{"compound": "CaLuIr4", "space_group": "F-43m", "method": "r2SCAN, from the Fermi surface", "average plasma frequency ω_p [eV]": 3.63}
{"compound": "strontium cobalt niobium oxide (Sr23CoNb4O32)", "space_group": "Cm", "method": "r²SCAN", "average volume per atom [A^3/atom]": 17.2}
{"compound": "Al1 O5 Si1 Y1", "space_group": "Pbam", "method": "HSE06", "calculated minimum direct band gap [eV]": 6.36}
{"compound": "Rb2AsS3", "space_group": "C2/m", "method": "r²SCAN", "mass per unit volume [g/cc]": 2.74, "energy above the convex hull of competing phases [meV per atom]": 36, "cohesive energy E_c [eV atom⁻¹]": 3.12}
{"compound": "chalcopyrite MgSnAs2", "method": "HSEsol", "calculated band gap [eV]": 1.28}
{"compound": "Na2NiTiO4", "space_group": "P2/m", "method": "r2SCAN+U", "mass per unit volume [g/cc]": 4.30, "energy above the convex hull of competing phases [meV per atom]": 12, "experiment": "Na2NiTiO4 (NaFeO2 type, R-3m): density = 4.29 g/cm³ (X-ray density)"}
{"compound": "Sr-Bi compound SrBi2", "space_group": "P21/m", "method": "r2SCAN+rVV10", "average volume per atom [A^3/atom]": 33.8}
{"compound": "calcite-type gallium borate", "space_group": "R-3c", "method": "r²SCAN", "mass per unit volume [g/cc]": 4.98, "energy above the convex hull of competing phases [meV per atom]": -28, "cohesive energy E_c [eV atom⁻¹]": 5.85}
{"compound": "potassium barium phosphate", "space_group": "Pnma", "method": "r²SCAN", "G-modulus [GPa]": 31, "E-modulus [GPa]": 80}
{"compound": "La-Ir-Ag compound La4IrAg", "space_group": "F-43m", "method": "r²SCAN", "mass per unit volume [g/cc]": 7.98, "energy above the convex hull of competing phases [meV per atom]": 13, "cohesive energy E_c [eV atom⁻¹]": 4.73, "Fermi-level density of states [per eV per atom]": 1.02}
{"compound": "La-Pt-Ga compound LaPt3Ga2", "space_group": "P6/mmm", "system": "(30-31) face", "method": "r²SCAN", "E_vac − E_F [eV]": 3.99}
{"compound": "zirconium niobium nitride (ZrNbN3)", "space_group": "Pnma", "method": "HSE06", "lowest formation energy of an A_B + B_A antisite defect pair [eV]": 0.60}
{"compound": "aluminum ruthenium oxide (AlRuO4)", "space_group": "P21/c", "method": "HSE06", "maximum local moment m_max [μB]": 1.53, "saturation magnetization [T]": 0.00, "lowest energy among non-FM spin configurations, referenced to FM [meV per magnetic atom]": -116}
{"compound": "Fe-Pd compound Fe2Pd", "space_group": "Fd-3m", "system": "interstitial N atom", "method": "r²SCAN", "E_bind (single N interstitial) [eV]": -1.63, "relaxation volume of one N interstitial [Å3]": 9.5, "total magnetic moment of the cell with one extra N atom relative to the pristine cell [μB]": -0.27}
{"compound": "Zr2InN", "space_group": "R-3m", "system": "neutral N vacancy", "method": "r²SCAN", "change in net spin moment caused by a single vacancy [μB]": 0.00}
{"compound": "Cd2 Si1 Te4(001) slab", "space_group": "I-4", "method": "r²SCAN", "γ_surf [J/m^2]": 0.35}